Computed values

ZnMnBaSe3 (space group Cmcm) / DFT (LDA) / total magnetic moment per cell: 30 μB / largest atomic spin magnetic moment: 4.565 μB
L10 PtCo, Bi_Co, 1 of 16 replaced / DFT (r2SCAN) (remark: doubtful) / total magnetic moment per cell: 36.05 μB
NiAs-type ScTe (space group P6_3/mmc), Mn_Sc, 1 of 18 replaced / HISS (remark: doubtful) / total magnetic moment per cell: 4 μB
SrI4 (space group P-1), neutral I vacancy (next to 2 I and 1 Sr), 30-atom cell / optB88-vdW (remark: doubtful: the moment doesn't fit the electron count, so bands are partly filled on this k-mesh) / total magnetic moment per cell: 0.765 μB / largest atomic spin magnetic moment: 0.197 μB
LiN3 (space group C2/m), Mg_Li, 1 of 12 replaced / v2-sregTM (remark: doubtful) / total magnetic moment per cell: 0.479 μB / largest atomic spin magnetic moment: 0.027 μB
Zn4Cd2S3Se3 (space group Pm), Sb_Se (site 2 of 3), 1 of 6 replaced / DFT (LDA) (remark: doubtful) / total magnetic moment per cell: 0.000 μB / largest atomic spin magnetic moment: 0.000 μB
MgBa2SeO6 (space group Fm-3m), Va_Mg⁰, simulation box of 40 atoms / DFT (r2SCAN) (remark: doubtful: the moment doesn't fit the electron count, so bands are partly filled on this k-mesh) / total magnetic moment per cell: 1.423 μB / largest atomic spin magnetic moment: 0.094 μB
ZrHf4S10 (space group P-3m1), substitutional vanadium impurity at the hafnium site (site 1 of 2), 1 of 12 replaced / vdW-DF-C09 / total magnetic moment per cell: 1 μB / largest atomic spin magnetic moment: 1.097 μB
GaTiF5 (space group C2/c), La_Ti, 1 of 4 replaced / DFT (r2SCAN) / total magnetic moment per cell: 1 μB / largest atomic spin magnetic moment: 0.480 μB
tetragonal AlNaH4, Va_Na⁰, simulation box of 60 atoms / TASK / total magnetic moment per cell: 1 μB / largest atomic spin magnetic moment: 0.026 μB
V2Si2O7 (space group C2/m), Ga substituting for Si, 1 in 6 / DFT (r2SCAN) / total magnetic moment per cell: 11 μB / largest atomic spin magnetic moment: 1.549 μB
Al6GaP2As5 (space group R3m), Si_Al (site 6 of 6), 1 of 18 replaced / DFT (r2SCAN) (remark: doubtful) / total magnetic moment per cell: 0.378 μB / largest atomic spin magnetic moment: 0.065 μB
Ba4Ta2O9 (space group P63/m), Mn substituting for Ta, 1 in 4 / DFT-PBEsol / total magnetic moment per cell: 2 μB / largest atomic spin magnetic moment: 1.635 μB
Zr3GeO8 (space group I-42m), C_O (4-fold site), 1 of 16 replaced / DFT-PBEsol / total magnetic moment per cell: 2 μB / largest atomic spin magnetic moment: 0.908 μB
SbS (space group P-3m1), Sb_S⁰ (site 3 of 3), simulation box of 36 atoms / r²SCAN+D4 (remark: doubtful: the moment doesn't fit the electron count, so bands are partly filled on this k-mesh) / total magnetic moment per cell: 0.556 μB / largest atomic spin magnetic moment: 0.032 μB
Si (space group C2/m), Al_Si (site 1 of 4), x_Al = 2.08% / DFT-PBEsol (remark: doubtful) / total magnetic moment per cell: 0.172 μB / largest atomic spin magnetic moment: 0.014 μB
LaSF (space group P6_3/mmc), Va_S⁰, simulation box of 24 atoms / WC / total magnetic moment per cell: 0.001 μB / largest atomic spin magnetic moment: 0.000 μB
α-PbO2-type SnO2 (space group Pbcn), Be substituting for Sn, 1 in 8 / optPBE-vdW / total magnetic moment per cell: 2 μB / largest atomic spin magnetic moment: 0.511 μB
BaSrGeSe4 (space group P21/m), As substituting for Se (site 2 of 3), 1 in 16 / DFT (r2SCAN) / total magnetic moment per cell: 1 μB / largest atomic spin magnetic moment: 0.385 μB
4H-SnS2, Ag_Sn, 1 of 8 replaced / vdW-DF-cx (remark: doubtful) / total magnetic moment per cell: 0.386 μB / largest atomic spin magnetic moment: 0.051 μB
GaLiK2As2 (space group Cmce), Pb_Ga, 1 of 4 replaced / DFT (LDA) (remark: doubtful) / total magnetic moment per cell: 0.355 μB / largest atomic spin magnetic moment: 0.054 μB
Ga6In2AsSe7 (space group P1), intermediate pair / r²SCAN+D3(BJ) / total magnetic moment per cell: 0.000 μB / largest atomic spin magnetic moment: 0.000 μB
orthorhombic FeCaO3, Va_O⁰ (4-fold site), simulation box of 40 atoms / DFT (r2SCAN) / total magnetic moment per cell: 31.87 μB / largest atomic spin magnetic moment: 3.561 μB
TiNa2F6 (space group P-31m), Va_Na⁰, simulation box of 27 atoms / DFT (r2SCAN) / total magnetic moment per cell: 1 μB / largest atomic spin magnetic moment: 0.169 μB
Zn3CdCsAs3 (space group Pmm2), Va_As⁰ (next to 2 Cd and 2 Zn), simulation box of 32 atoms / DFT-PBEsol (remark: doubtful: the moment doesn't fit the electron count, so bands are partly filled on this k-mesh) / total magnetic moment per cell: 0.696 μB / largest atomic spin magnetic moment: 0.088 μB
β-FeSi2, Cd_Si (site 2 of 2), x_Cd = 6.25% / DFT (r2SCAN) / total magnetic moment per cell: 2 μB / largest atomic spin magnetic moment: 1.342 μB
Ir4Cu3O12 (space group Im-3), Mn substituting for Cu, 1 in 6 / DFT (r2SCAN) / total magnetic moment per cell: 3.534 μB / largest atomic spin magnetic moment: 3.412 μB
Bi3ScO6 (space group P2_1/c), Hf_Bi (6-fold site), 1 of 12 replaced / r²SCAN+rVV10 / total magnetic moment per cell: 1 μB / largest atomic spin magnetic moment: 0.216 μB
CuNi (space group R-3m), Co_Ni (next to 3 Cu and 9 Ni), x_Co = 6.25% / DFT-PBEsol (remark: doubtful: the k-mesh, or the interpolation on it, may be too coarse) / total magnetic moment per cell: 4.895 μB
Sn3MgO4, Va_Mg⁰ in a sheet, simulation box of 32 atoms / LAK / total magnetic moment per cell: 2 μB / largest atomic spin magnetic moment: 0.379 μB
VY2O5 (space group C2/c), Fe_V, 1 of 4 replaced / PBEsol+U / total magnetic moment per cell: 7 μB / largest atomic spin magnetic moment: 4.088 μB
CoBaKH6 (space group F-43m), Eu_K, 1 of 8 replaced / DFT-PBEsol (remark: doubtful) / total magnetic moment per cell: 7.25 μB / largest atomic spin magnetic moment: 6.723 μB